Simulation summary

We ran r²SCAN on Ge_Al at the Σ3 (111)[1-10] STGB in CsCl-type NiAl (most stable site, one solute atom per 0.57 nm²) and found that its shortest Ge-Ni distance from the solute is 2.37 Å, its shortest Ge-Al distance from the solute is 2.93 Å, its Bader partial charge of the Ge impurity atom is -0.06 e and its germanium solute atomic volume from Voronoi analysis is 12.6 Å³.
We ran HSE06 on r2SCAN geometries on an In atom (bonded to 6 O; to 5 O without the defect; 3.86 Å from the defect) at an O vacancy (charge +2; the missing O was bonded to 1 In, 2 Ga and 1 Zn; nearest metals Zn at 2.2 Å, Ga at 2.3 Å, Ga at 2.4 Å, In at 2.5 Å and Zn at 3.4 Å) in non-crystalline In–Ga–Zn oxide with [In]:[Ga]:[Zn] = 3:1:2 (remark: such values missed their lab check, which had only other elements; a learned potential made the glass) and found that its C_Q(¹¹⁵In) is -217 MHz.
When the reaction CH3CH(CH3)NCHCH3* → CH3CH(CH3)NCCH3* + H* on Al/Cu-terminated η2-CuAl(001) (axes b < c < a) is calculated with rev-vdW-DF2 (remark: not checked against measurements), the surface reaction energy ΔE, each adsorbate in its own cell is 0.11 eV.
We ran PBEsol at r2SCAN's lattice on the Ca_Ga–Be_i pair in wurtzite gallium(III) nitride (P63mc) (charge +1, C1 but nearly Cs symmetry, local vibrational mode: the 2nd highest of 9 found about its light atoms) (remark: further local modes may be missing) and found that its ν_harm is 815 1/cm.
When an O atom (bonded to 2 Ga and 2 Zn; 3.11 Å from the defect) at interstitial H (charge -1; as H on metal; nearest metals Zn at 1.6 Å, Ga at 2.2 Å, Ga at 2.6 Å, Ga at 3.0 Å and Zn at 3.1 Å) in non-crystalline In–Ga–Zn oxide with [In]:[Ga]:[Zn] = 1:1:4 is calculated with r²SCAN (remark: such values missed their lab check; a learned potential made the glass; usually not the lowest form at this charge; includes a lasting rearrangement of the glass), the ¹⁷O C_Q is -4.96 MHz and the asymmetry parameter of the nuclear quadrupole interaction is 0.55.
We ran HSE06//r2SCAN+rVV10 on diamond(111), with one H on each top C atom, after adsorbing 9.1 O per nm² (0.88 nm² cell) (remark: r2SCAN+rVV10 missed its lab check on level shifts) and found that its vacuum-level shift ΔE_vac from the unmodified surface, with the slab-interior potential as reference is 1.32 eV.
We ran B3LYP-D4/C-PCM with 12 explicit outer waters on aqueous [Fe(C5H8NO4)(OH)(H2O)3]⁺ (octahedral, sextet, ligand bound by 1 amine N and 1 carboxyl O, protonated at carboxyl O; ligand, in any protonation state: L-glutamate) and found that its average Fe–O(carboxyl) bond length is 2.063 Å, its average distance from iron to the coordinated amino nitrogen is 2.161 Å, its Fe–O(H) bond length (avg.) is 1.897 Å, its average iron–water bond length is 2.087 Å, its no. of H-bonds donated to outer H₂O is 8 and its number of H-bonds accepted by the solute from the outer waters is 5.
We ran PBEsol ΔSCF on r2SCAN+rVV10 geometries on an N atom (in C2H6N; bonded to 2 C, and to Ga of the surface) of the adsorbed product of the step Hf(NMe2)3* → Hf(NMe2)2* + NMe2* (earlier: Hf(NMe2)4 dissociates at its bond to NMe2) on bare amorphous InGaZnO4 (coverage 0.86 per nm²) (remark: its lab check passed, but had no case like this; one small patch, and a learned potential made the glass; the product may have lower forms) and found that its binding energy Eb of the nitrogen 1s level with respect to the vacuum level of the surface without adsorbates (calibrated to one measured line) is 403.62 eV.
We ran rev-vdW-DF2 on Al(CH3)ClI(ads) → AlClI(ads) + CH3(ads) on Al-terminated ZrAl3-type ZrAl3(110) and found that its Al-C bond length in the transition state (breaking bond) is 2.58 Å, its magnitude of the imaginary frequency at the transition state in the rigid-slab approximation is 104 1/cm, its net Bader charge of the adsorbate at the transition state is -1.34 e and its ZPE difference between transition state and initial state is -0.01 eV.
When the reaction Co(acac)* → Co* + acac* on Co/Si-terminated CoSi2(110) (acac: acetylacetonate) is calculated with rev-vdW-DF2 (remark: this method puts whole depositions too far uphill), the surface reaction energy ΔE, each adsorbate in its own cell is -0.72 eV.
When bond scission Rh(CH2CHCH2)(CO)2* → Rh(CO)2* + CH2CHCH2* on Si-terminated MnP-structure RhSi(011) (b < a < c) bearing 12.6 Si per nm² (1.58 nm² cell) is calculated with optB88-vdW//rev-vdW-DF2 (remark: the same calculation in rev-vdW-DF2 missed its lab check on clean surfaces' barriers; the search may have missed a lower arrangement of the layer), the transition-state energy relative to the gas-phase reactant is -1.76 eV and the coverage-induced shift of the transition-state energy from its clean-surface value, both relative to the gas phase is 0.91 eV.
We ran r²SCAN on an O atom (bonded to 4 In; 3.05 Å from the defect) at an O vacancy holding two H (charge 0; as two H on metals; the missing O was bonded to 3 In; nearest metals In at 1.8 Å, In at 2.3 Å, In at 2.4 Å, In at 3.1 Å and In at 3.3 Å) in In-Zn-O in the amorphous phase (In:Zn at. ratio 5:1) (remark: not checked against measurements; a learned potential made the glass; with the core hole its sign may differ) and found that its O 1s XPS binding energy shift (initial-state approximation) referenced to the mean of all O sites in the defect-free film is 0.26 eV and its defect-induced initial-state shift in the O 1s binding energy of the same atom is 0.24 eV.
When the Ga_Mg–N_O pair in rock-salt magnesia (charge -1, spin 1/2, about C4v symmetry, nucleus: Mg with 6 O at 1.97 to 2.12 Å, 4.46 Å from the atom with the most spin) is calculated with r2SCAN on HSE06 geometries (remark: this charge is never the stable one), the CQ(²⁵Mg) is -8.48 MHz and the atomic spin population (Voronoi partitioning) is 0.011 electrons.
We ran r²SCAN on an In atom (bonded to 5 O; to 6 O without the defect; 2.53 Å from the defect) at an O vacancy (charge +2; the missing O was bonded to 2 In and 1 Ga; nearest metals Ga at 1.9 Å, In at 2.5 Å, In at 2.8 Å, In at 3.2 Å and In at 3.6 Å) in In-Ga-O in the amorphous phase (In:Ga at. ratio 2:1) (remark: such values missed their lab check, which had only other elements; a learned potential made the glass; includes a lasting rearrangement of the glass) and found that its C_Q(¹¹⁵In) is -298 MHz and its asymmetry parameter of the nuclear quadrupole interaction is 0.83.
When a short-circuited Au(001)/PbZr0.5Ti0.5O3(001)/Au(001) capacitor with a tetragonal P4mm film (16 cation planes thick, ending in (Zr,Ti)O2 below and PbO above, ordered alloy, fcc Au strained to fit the film, abrupt single-domain model, polarized toward the top interface) is calculated with RPBE on r2SCAN+rVV10 geometries (remark: the same calculation in HSE06 missed its lab check; sensitive to the k-mesh), the conduction-band offset from the electrode Fermi level (P away from the interface) is 1.78 eV, the n-type SBH (polarization into the interface) is 0.74 eV, the hole Schottky barrier height with polarization pointing away from the interface is 0.73 eV and the Φp (P pointing toward the interface) is 1.77 eV.
When Al(CH3)Cl* dissociation to Al(CH3)* + Cl* at the (111) surface of nickel is calculated with rev-vdW-DF2 (remark: this method missed its lab check; the saddle is mainly another motion than the bond's breaking), the activation energy from the adsorbed reactant is 0.07 eV.
When BCl3 on GaAs(100)(2×2) terminated by As dimers carrying one H per dimer (coverage 0.78 per nm², intact) is calculated with r2SCAN+rVV10, the sum of the net atomic Bader charges over the adsorbate is -0.43 e and the E_vac(after adsorption) − E_vac(before adsorption) is 0.84 eV.
When the Mg_Ti–Va_O pair in tetragonal strontium titanium oxide (charge +1, spin 1/2, on the O site with 4 Sr and 2 Ti at a mean 2.49 Å, about C1 symmetry, nucleus: O with 2 Ti at 1.93 to 2.02 Å and 3 Sr at 2.65 to 2.85 Å, 2.85 Å from the atom with the most spin) is calculated with r2SCAN on HSE06 geometries (remark: this charge is never the stable one; some of the distortion may be the host's own; in a test radical the isotropic part was over 25% off the all-electron value), the isotropic part of the ¹⁷O hyperfine tensor is -8.00 MHz and the anisotropic part b of the ¹⁷O hyperfine interaction (A∥ = a_iso + 2b) is -7.41 MHz.
We ran r²SCAN on the C_As–H_i pair in cubic aluminum arsenide (charge -2, C2v symmetry, local vibrational mode: the 10th highest of 14, mostly of atoms other than the defect's H and C, in a phonon gap) and found that its kinetic energy distribution (KED) fraction for the more strongly contributing of 2 Al atoms located 1.79 Å from the defect H is 0.17, its proportion of the vibrational mode's kinetic energy carried by an Al neighbour 1.79 Å away from the H of the defect (lesser share of 2 such neighbours) is 0.16, its kinetic energy distribution (KED) fraction for the more strongly contributing of 2 Al atoms located 1.98 Å from the defect C is 0.15, its proportion of the vibrational mode's kinetic energy carried by an Al neighbour 1.98 Å away from the C of the defect (lesser share of 2 such neighbours) is 0.14, its squared amplitude of the normalized mass-weighted eigenvector on a nearby Al atom (larger value of 2 such atoms) is 0.07 and its fractional contribution of a nearby aluminum atom to the kinetic energy of the mode (lesser of 2 such contributions) is 0.06.
When the Ca_Al–H_i pair in wurtzite aluminum nitride (P63mc) (charge -1, spin 1/2, about Cs symmetry, nucleus: N with 4 Al at 1.88 to 1.92 Å, 2.16 Å from the atom with the most spin) is calculated with r2SCAN on HSE06 geometries (remark: this charge is never the stable one), the quadrupolar coupling constant CQ for nitrogen-14 is -0.15 MHz and the atomic spin population (Voronoi partitioning) is 0.048 electrons.
We ran binary-encounter-Bethe (BEB) theory on G0W0 levels//ωB97X-D3(BJ) on gaseous ZnCl(OPh) (name: chloro(phenoxo)zinc) (remark: not checked against measurements) and found that its total electron-impact ionization cross section at 10 eV is 0.396 Å², its total electron-impact ionization cross section at 12 eV is 1.14 Å², its total electron-impact ionization cross section at 15 eV is 3.43 Å², its total electron-impact ionization cross section at 20 eV is 7.77 Å², its total electron-impact ionization cross section at 30 eV is 14.2 Å² and its total electron-impact ionization cross section at 50 eV is 19.7 Å².
We ran r²SCAN on Na migration by the vacancy mechanism in NiSi2 (Fm-3m) (on Si's site, paired with a vacancy of Si) and found that its Bader charge on Na in the most stable configuration is 0.79 e, its magnetic moment of Na in the lowest-energy state is 0 Bohr magnetons, its ground-state relaxation volume is -3.9 Å³, its shortest Na-Ni distance in the lowest-energy state is 2.34 Å and its shortest Na-Si distance in the lowest-energy state is 2.97 Å.
When a Ga atom (with a share of the trapped electrons; neighbours O at 1.87, 1.99 and 2.01 Å; nearest metal Ga at 2.53 Å; 1.18 Å from the defect) at an O vacancy with one H 2.0 Å away (charge -1; as H on metal; the missing O was bonded to 3 Ga; the metals nearest to the vacant site are Ga at 1.2 Å, Ga at 1.5 Å, Ga at 2.9 Å, Ga at 3.3 Å and Ga at 3.5 Å) in Ga-Zn-O in the amorphous phase (Ga:Zn at. ratio 5:1) is calculated with r2SCAN ΔSCF (remark: not checked against measurements; a learned potential made the glass; metals trap two of the electrons; includes a lasting rearrangement of the glass; without the cell's charged background, about 0.2 eV higher per unit of positive charge), the Ga 2p chemical shift in binding energy, referenced to the average of all Ga sites in the defect-free film is -0.30 eV.
When CoYGe2 (Cmcm) (averaged over orientations, single crystal with fully diffuse surfaces) is calculated with RPBE + a Boltzmann size-effect model (remark: not checked against measurements; its bulk resistivity comes from a calculation that missed its lab check), the ρ_film (5 nm, 295 K) is 55.7 μΩ·cm, the ρ_film (10 nm, 295 K) is 45.4 μΩ·cm, the ρ_film (20 nm, 295 K) is 40.2 μΩ·cm and the ρ_film (50 nm, 295 K) is 37.4 μΩ·cm.
We ran r²SCAN on Ti in solid solution in zirconium disilicide (Cmcm) (rich limits set by the pure elements or spontaneous vacancies, ignoring other compounds) (remark: this method missed its lab check) and found that its Q (V_Zr mechanism, equilibrium, Zr-rich, from the most stable site) is 8.49 eV and its activation energy for Zr-vacancy-mediated diffusion at equilibrium under Si-rich conditions, referenced to the most stable site is 6.42 eV.
We ran RPBE//rev-vdW-DF2 on H2O on the (10-15) face of ruthenium precovered by 1,3-cyclohexadiene at 1.2 per nm² (1.69 nm² cell, chd: 1,3-cyclohexadiene) (remark: the same calculation in rev-vdW-DF2 missed its lab check on clean surfaces; the clean surface's cell may differ in width) and found that its E_ads − E_ads(clean surface), positive if weaker is 0.23 eV.
We ran HISS on a regular O atom (as a self-trapping site) near the interface of amorphous HfO2 on amorphous SiO2 (4.6 Å into the amorphous HfO2 from interface 2, at a site bonded to 2 Hf, Fermi level at the VBM of amorphous HfO2) (remark: one site in one model; not checked against measurements) and found that its formation energy for charge +1 with the neutral as-built site as zero is -0.91 eV and its formation energy for charge 0 with the neutral as-built site as zero is 0.00 eV.
When Cd2Cu9Ca (P4/mbm) (r2SCAN structure) is calculated with HSE06 + Boltzmann transport with a constant mean free path (remark: not checked against measurements), the relative resistivity change in a transverse magnetic field (orbital effect, averaged over three axes, B times mean free path of 100 T nm) is 9.4 %, the relative resistivity change in a transverse magnetic field (orbital effect, averaged over three axes, B times mean free path of 1000 T nm) is 130 %, the ordinary (orbital) longitudinal magnetoresistance averaged over three axes at a field–mean-free-path product of 100 T nm is 5.2 % and the ordinary (orbital) longitudinal magnetoresistance averaged over three axes at a field–mean-free-path product of 1000 T nm is 49 %.
When Be on Al's site at the Al core of the 30° Shockley partial in AlSb (F-43m) (Burgers vector 1/6⟨112⟩, line along ⟨110⟩, glide plane (111), core structure: glide set, with its core atoms paired along the line, one defect per 17.5 Å of line) is calculated with HSE06 on r2SCAN geometries (remark: the same calculation in r2SCAN missed its lab check in Si; only the best place tried, as it's hardly bound or is repelled; includes the potential of a charged line, which depends on the cell), the defect–dislocation binding energy for q = -1, positive for attraction is -0.10 eV.
When an O atom (bonded to 4 In; 3.81 Å from the defect) (the higher in shift of 2 such) at an O vacancy holding one H (charge -1; as H on metal; the missing O was bonded to 1 In and 2 Ga; nearest metals Ga at 1.6 Å, In at 1.7 Å, Ga at 2.1 Å, In at 3.5 Å and In at 3.6 Å) in non-crystalline In–Ga–Zn oxide with [In]:[Ga]:[Zn] = 4:1:1 is calculated with r²SCAN (remark: not checked against measurements; a learned potential made the glass; it may ionize in a larger cell; metals trap two of the electrons, and in HSE06 such forms are almost never as stable as charge +1; without the cell's charged background, about 0.2 eV higher per unit of positive charge; with the core hole its sign may differ), the O 1s XPS binding energy shift (initial-state approximation) referenced to the mean of all O sites in the defect-free film is 0.32 eV and the defect-induced initial-state shift in the O 1s binding energy of the same atom is -0.12 eV.
When an O atom (bonded to 2 Ga and 1 Zn; 3.60 Å from the defect) at interstitial H (charge -1; as a hydroxyl; nearest metals Zn at 2.4 Å, Zn at 2.5 Å, Ga at 2.6 Å, Ga at 2.8 Å and Zn at 3.0 Å) in Ga-Zn-O in the amorphous phase (Ga:Zn at. ratio 1:1) is calculated with r²SCAN (remark: not checked against measurements; a learned potential made the glass; metals trap two of the electrons; includes a lasting rearrangement of the glass; without the cell's charged background, about 0.2 eV higher per unit of positive charge; with the core hole its sign may differ), the O 1s XPS binding energy shift (initial-state approximation) referenced to the mean of all O sites in the defect-free film is -0.23 eV and the defect-induced initial-state shift in the O 1s binding energy of the same atom is -0.41 eV.
When Ge- and Ce-codoped o-ZrO2 (Pca2₁), Ge at 3.12% and Ce at 3.12% of the cation sublattice (stress-free, one quasi-random Zr30GeCeO64 cell, single domain, axis 1 the long one and 3 along the polarization as counted from fluorite) is calculated with r²SCAN (remark: not checked against measurements), the stress-form piezoelectric constant (e33) is -1.59 C/m², the stress-form piezoelectric constant (e31) is -2.09 C/m², the stress-form piezoelectric constant (e32) is -1.93 C/m², the stress-form piezoelectric constant (e15) is -0.31 C/m² and the stress-form piezoelectric constant (e24) is 0.84 C/m².